Computed values

clean ruthenium (0001) surface, reaction [CH3S]* + HfCl4 → Cl* + [CH3S]HfCl3 at a full inhibitor layer of methanethiol (bound by MeSH → CH3S* + ½ H2; 6.3 per nm²), 1.57 nm² surface unit cell, gas-phase pressure of 10 Pa | transition-state theory on rev-vdW-DF2//r2SCAN+rVV10 (remark: not checked against measurements; a higher saddle may lie on the way; from a constrained structure, not a true saddle; the separated products may be too high; with estimated vibrations) | log10 of the net turnover frequency in s⁻¹ at 150 °C, neglecting competing reactions: -9.1 | log10 of the net turnover frequency in s⁻¹ at 250 °C, neglecting competing reactions: -6.4 | log10 of the net turnover frequency in s⁻¹ at 350 °C, neglecting competing reactions: -4.5